First-principles data

compound	space group	method	result	observed
Ni3Al	P63/mmc	DFT (r2SCAN)	electronic density of states at the Fermi level N(EF) 0.69 per eV per atom	-
YMgPdGa	F-43m	DFT (r2SCAN)	4d-projected local density of states at the Fermi level per eV per yttrium atom 0.85; 4d-projected local density of states at the Fermi level per eV per palladium atom 0.32; 4s-projected local density of states at the Fermi level per eV per gallium atom 0.023; 4p-projected local density of states at the Fermi level per eV per gallium atom 0.56	-
VFeRuGa	F-43m	hybrid DFT (HSE06)	calculated band gap Eg 0.00 eV	-
AgSH	Aem2	r2SCAN+rVV10	effective mass of electrons along the crystallographic c axis 0.34 m_0; electron effective mass along [100] 0.57 m_0; effective electron mass in the b direction 0.72 m_0	-
Mn4SbSe8	R-3m	DFT (r2SCAN)	minimum Mn–Se interatomic distance 2.53 Å; minimum Sb–Se interatomic distance 2.81 Å	-
Sc₆SnAs₂S₃	C2/m	DFT (r2SCAN)	C46 -12.0 GPa	-
BaNiRhGe2	I-4m2	DFT (r2SCAN)	absorption cross section per unit volume of a small sphere in water from 400 to 700 nm 21 μm²/μm³; absorption cross section per unit volume of a small sphere in water from 700 to 1350 nm 6.8 μm²/μm³	-
Ni2ZnGa2	P-3m1	DFT (r2SCAN)	heat of formation -0.34 eV atom⁻¹	-
As₂S₅	C2/c	GW (G₀W₀@r2SCAN)	calculated min. direct gap 2.50 eV; renormalisation factor Z at the valence-band maximum 0.73; quasiparticle weight at the conduction band minimum 0.76; calculated band gap with SOC 2.40 eV; calculated lowest direct energy gap with spin–orbit effects 2.50 eV	As2S5 (amorphous): optical gap 2.2 eV (optical absorption edge)
VCu3Au12	P4/mmm	DFT (r2SCAN)	total magnetic moment per atom 0.00 Bohr magnetons per atom	-
SrTmCuSe₃	Cmcm	DFT (r2SCAN)	energy separation ΔE to the next valence band 0.00 eV	-
Ti₅Co₆Al	Immm	DFT (r2SCAN)	shear elastic modulus 99.6 GPa; elastic modulus 249 GPa; Poisson ratio (ν) 0.25; mass density 6.58 g/cm³; inverse volume compressibility 166 GPa; universal anisotropic index 0.02	-
Li₄PdHfO₆	C2	r2SCAN with spin–orbit coupling	spin-orbit-induced spin splitting in the valence band 12 meV; spin-orbit-induced spin splitting in the conduction band 6 meV	-
KPdIrO₆	P312	DFT (r2SCAN)	spontaneous magnetization 0.17 T; spin polarization at EF 100 %	-
BaMgZnSn₂	I-4m2	DFT (r2SCAN)	ε1 at 633 nm 11; ε″(633 nm) 23	-
ScNiGe₃	Cmmm	DFT (r2SCAN)	heat of formation -0.47 eV atom⁻¹	-